Calculated properties

| compound | case | functional | remark | lower bound on log10 of the ratio of the uptake rate on bare Si to that on SiO2 at 600 °C | upper limit of log10 selectivity (ratio of uptake rates) for bare Si over SiO2 at 600 °C |
|---|---|---|---|---|---|
| clean Si(100)-p(2×2) with buckled dimers vs. amorphous SiO2 with 4.1 OH/nm² | initial uptake of methylsilane with no inhibitor, under 10 Pa of precursor | transition-state theory on optB88-vdW//r2SCAN+rVV10 (no better than guessing on published processes) | r2SCAN+rVV10 missed its lab check on sticking probabilities; first steps on ideal surfaces, not a film's selectivity; one patch of a glass that a learned potential made; the limits are for a further step that takes 1 s or no time; the slab has a lower form; this approach missed its lab check on selectivity; uptake on bare Si may be too low | 5.3 | 6.5 |